Computed values

With r2SCAN+rVV10, we obtain for a free-standing (211) slab of antipolar orthorhombic (Pbca) HfO$_{2}$ with 5 cation layers (indexed on a 10.0 × 5.2 × 5.0 Å cell, with 4 × (O replaced by 2 F) on each face per 89 Å² cell) (remark: not checked against measurements) a (d_1,2 − d$_{bulk}$)/d$_{bulk}$ for cation planes numbered from the surface (mean over both sides of the slab) of 0.0 % and a (d_2,3 − d$_{bulk}$)/d$_{bulk}$ for cation planes numbered from the surface (mean over both sides of the slab) of 0.0 %.